First-principles data

ordered KCuS₀.₅Te₀.₅ in Amm2, orthorhombic
functional: DFT (PBEsol)
direction-averaged hole mass m_h (harmonic mean): 0.487 m_e